Calculated properties

crystal  space group  system  method  remark  result
MgCl2 bulk phase  R-3m  etch reaction MgCl2(s) + 2 Htfac(g) → Mg(tfac)2(g) + 2 HCl(g) (tfac = trifluoroacetylacetonate)  ωB97M-V//r2SCAN+rVV10  only r2SCAN+rVV10 has a lab check's verdict  energy change of the overall reaction per etched atom 1.37 eV
amorphous oxide with a metal composition of In:Ga:Zn = 3:2:1  -  O atom (neighbours In at 2.18 Å (which has 5 O), In at 2.26 Å (6 O), In at 2.28 Å (6 O), In at 2.32 Å (5 O); 2.53 Å from the defect) at an O vacancy (charge +2; the missing O was bonded to 4 In; nearest metals In at 2.3 Å, In at 2.4 Å, In at 2.6 Å, In at 2.7 Å and Ga at 3.3 Å), spectral broadening 1 eV, measured ZnO peak used as the energy calibration standard  LAK with a full core hole on r2SCAN geometries  not checked against measurements; a learned potential made the glass; the structure isn't a minimum in HSE06  O K-edge XAS peak cross-section (1st of 4 peaks) 0.89 Mb; σ_abs at O K-edge peak 2 of 4 0.55 Mb; O K-edge absorption cross section at the 3rd of 4 peaks 0.78 Mb; O K-edge absorption cross section at the 4th of 4 peaks 0.44 Mb
SiBCN glass (H atomic fraction 8%, model stoichiometry Si28B24N54C8H10)  -  one Xe atom, at one cell's bottleneck, in a ring of 8 Si, 3 B and 11 N atoms, centred 1.71 Å from the nearest atom of the undisturbed glass, closest contact Xe to H 2.51 Å  r2SCAN+rVV10  not checked against measurements; the glass is a bond-switching model; counted from a lower form of the glass  migration barrier from the lowest-energy site to the highest saddle point on the most favorable path through the glass 3.51 eV
the transition state of the gas-phase protolysis Si(CH3)4 + CH3SH → Si(CH3)3(SCH3) + CH4  -  singlet path  ωB97X-D3(BJ)  -  bond-breaking Si···C distance 2.21 angstrom; Mayer bond order (MBO) of the Si–C bond being broken 0.54; bond-breaking H···S distance 1.79 angstrom; Mayer bond order (MBO) of the H–S bond being broken 0.36; incipient Si–S bond distance 2.65 angstrom; Mayer bond order of the forming Si-S bond 0.48
magnesium monoxide  -  point defect Pd_Mg, charge -1, spin 1/2, about D4h symmetry, nucleus: O with 5 Mg at 1.92 to 2.08 Å and 1 Pd at 2.38 Å, 2.38 Å from the atom with the most spin, mean of 2 alike  HSE06  -  N_p↑ − N_p↓ in the atom's PAW sphere -0.004 electrons
beta-gallium sesquioxide  -  point defect Ir_Ga, Ga sublattice position coordinated by 6 O atoms, mean separation 2.00 Å, total spin magnetization 1 μB (charge state +1), 0 μB (charge state 0)  HSE06  -  configuration coordinate displacement ΔQ for the +1/0 transition 1.25 amu^½ Å; maximum displacement of any atom between the q = +1 and q = 0 geometries 0.08 angstrom
reaction Rh(cod)(Cp)* → Rh(cyclo[CH2CH2CHCHCH2CHCHCH])(Cp)* + H* on Rh(211) precovered with 7.9 O per nm²  -  1.78 nm² cell, cod: 1,5-cyclooctadiene  harmonic transition-state theory on optB88-vdW//rev-vdW-DF2  the same calculation in rev-vdW-DF2 missed its lab check on clean surfaces' barriers; the barrier may be too high, as the path starts above the reactants' lowest state; the layer rearranges into a higher form than its reference, and a lower one may exist; may be too fast, as any rise to the separated fragments isn't counted  base-10 logarithm of the reaction probability per incident gas molecule at 300 °C, if not blocked by the layer -5.7
amorphous oxide with a metal composition of In:Ga:Zn = 2:1:1  -  O atom (bonded to 2 In, 1 Ga and 1 Zn; 3.33 Å from the defect) at an O vacancy with one H 2.2 Å away (charge -1; as H on metal; the missing O was bonded to 1 In and 2 Ga; the metals nearest to the vacant site are Ga at 1.0 Å, Ga at 1.8 Å, In at 2.7 Å, In at 3.0 Å and Zn at 3.4 Å)  r2SCAN  not checked against measurements; a learned potential made the glass; metals trap two of the electrons, and in HSE06 such forms are almost never as stable as charge +1; without the cell's charged background, about 0.2 eV higher per unit of positive charge; with the core hole its sign may differ  O 1s XPS binding energy shift (initial-state approximation) referenced to the mean of all O sites in the defect-free film 0.18 eV; initial-state O 1s core-level binding energy shift relative to the same atom in the defect-free structure -0.21 eV
fluorite calcium difluoride  -  point defect Cu_i, lowest-energy state along the hop path  r2SCAN  a rival form or path lies close; the supercell may bias an open shell's anisotropy; not checked against measurements  P_min (q = +2, E_F at VBM), lowest principal value of the elastic dipole tensor P_ij (P > 0 for expansion) 8.2 eV; middle of the three eigenvalues of the elastic dipole P, charge state q = +2, Fermi level pinned at the VBM, P > 0 for expansion 10.9 eV; largest principal value of the elastic dipole tensor in charge state +2 with the Fermi level at the VBM (positive for lattice expansion) 13.2 eV
otherwise H-covered Si(111)  -  reaction F* + H* → HF(g) (recombinative desorption) at two neighbouring top atoms (Ge-F and Ge-H), 1.15 nm² cell  HSE06-D3(BJ)//r2SCAN+rVV10  not checked against measurements; a state with two lone dangling bonds may have a lower, spin-polarized form  energy of reaction to the separated products 2.00 eV; surface reaction energy excluding product desorption 1.65 eV; desorption energy E_des (gaseous product) 0.35 eV
am-HfO2 with a surface OH concentration of 6.7 per nm²  -  C atom (bonded to 2 H and 2 F) of intact adsorbed CH2F2, adsorbed at a surface density of 0.84 × 10¹⁴ per cm²  r2SCAN ΔSCF on r2SCAN+rVV10 geometries  its lab check passed, but had no case like this; one small patch, and a learned potential made the glass; less sure, as electrons probably drifted into a level that the hole pulls down  BE(C 1s) relative to E_vac of the surface prior to adsorption (single-line experimental calibration) 294.92 eV
monoclinic zirconium(IV) oxide  -  Nb_Zr-F_i associate, charge -1, spin 1/2, about C1 symmetry, nucleus: F with 3 Zr at 2.19 to 2.40 Å and 4 O at 2.29 to 2.45 Å, part of the defect, 3.31 Å from the atom with the most spin  PBEsol on HSE06 geometries  in a test radical the isotropic part was over 25% off the all-electron value  a_iso(¹⁹F) -0.69 MHz; anisotropic ¹⁹F hyperfine constant b (A∥ = a + 2b) 2.56 MHz